Simulation summary

DFT (r2SCAN) run on Co substituting for Si at the coincidence interface of B20 CoSi(001) with Ti(0001), substituting on the most open Si site, one antisite atom per 1.15 nm², matched at 6:15 surface cells, rotated by 0°, Ti strained by 3.4% and -0.5% (remark: not checked against measurements; an idealized interface, with no sites tried inside the Ti; the partner has distorted; a lower structure may exist; the host has moments that may be an artifact; the interface was relaxed in a higher electronic state) finished: segregation energy from a substitutional site in bulk CoSi (negative if bound) = -0.68 eV
DFT (r2SCAN) run on As substituting for Si at the coincidence interface of B20 CoSi(001) with Ti-terminated TiN(111), substituting on the most compressed Si site, one solute atom per 1.15 nm², matched at 6:15 surface cells, rotated by 0°, TiN strained by 1.5% and -2.4% (remark: not checked against measurements; an idealized interface, with no sites tried inside the TiN; the host has moments that may be an artifact; the interface was relaxed in a higher electronic state) finished: segregation energy from a substitutional site in bulk CoSi (negative if bound) = -0.07 eV
DFT (PBEsol) run on Sb_Si at the coincidence interface of B20 CoSi(001) with O-terminated α-quartz SiO2(0001), solute coverage 1 atom per 1.54 nm², 8:7 coincidence cell, 0° rotation, SiO2 strained 2.9% and 1.8% (remark: not checked against measurements; an idealized interface, with no sites tried inside the SiO2; the partner has distorted; the host has moments that may be an artifact; the interface was relaxed in a higher electronic state) finished: segregation energy from a substitutional site in bulk CoSi (negative if bound) (most stable site) = -1.76 eV
RPBE run on Co substituting for Si at the coincidence interface of B20 CoSi(001) with Ta-terminated WC-type TaN(0001), antisite areal density 1/1.54 nm⁻², 8:21 coincidence-site supercell, twisted by 0°, with -0.5% and -1.5% strain on TaN (remark: not checked against measurements; an idealized interface, with no sites tried inside the TaN; the interface was relaxed in a higher electronic state) finished: segregation energy from a substitutional site in bulk CoSi (negative if bound) (most stable site) = -1.02 eV